Calculated properties

According to r2SCAN+rVV10, Ru(EtCp)2 adsorbed on bare Mo(110) (coverage 0.89 per nm², intact) (remark: partly dissociated, with a bond stretched by over 18%) has a shortest bond from adsorbate Ru to surface Mo of 2.65 Å, a shortest bond from adsorbate C to surface Mo of 2.24 Å, a largest change in Ru-C bond length on adsorption of 0.695 Å, a largest change in C-C bond length on adsorption of 0.092 Å and a largest change in C-H bond length on adsorption of 0.056 Å.
At the rev-vdW-DF2 level, RuCpEt(CO)2 adsorbed on bare β-Mo2N(001) (coverage 0.69 per nm², intact) (remark: partly dissociated, with a bond stretched by over 18%; the surface is metastable, as it has a lower form) shows a shortest bond from adsorbate Ru to surface Mo of 2.56 Å.